Formula; Space group; Functional; Remark; ω_max(Γ) [cm⁻¹]
LaAuIn₅; P4/mmm; PBEsol; without LO-TO splitting; 154